Calculated properties

With PBEsol ΔSCF on r²SCAN+rVV10 geometries, we obtain for a Se atom (in HSe; bonded to H, and to 2 Zr of the surface) of reacted H2Se (split into HSe (on Zr) and H (on O)) on bare monoclinic ZrO2(-111) (coverage 0.75 per nm²) (remark: not checked against measurements; other products may be lower) a Se 3d5/2 binding energy shift relative to Se bonded to 2 H in gas-phase H2Se of -3.11 eV.